DFT results

1. Pm-3m FeNi3(100) on P42/nmc ZrO2(001): r²SCAN+rVV10 shortest nearest-neighbour distance across the interface 1.97 Å, interfacial dipole 0.259 eV
2. ZrN(100) (Fm3̄m) on top of InP(110) (F4̄3m): r²SCAN+rVV10 shortest nearest-neighbour distance across the interface 2.68 Å, interfacial dipole -2.49 eV
3. Au(111) (Fm3̄m) on top of MgTi₂O₅(001) (Cmcm): r²SCAN+rVV10 shortest nearest-neighbour distance across the interface 2.46 Å, interfacial dipole 1.27 eV
4. RuS₂(100) (Pa3̄) on top of AgLaOS(001) (P4/nmm): r²SCAN+rVV10 shortest nearest-neighbour distance across the interface 2.52 Å, interfacial dipole 0.354 eV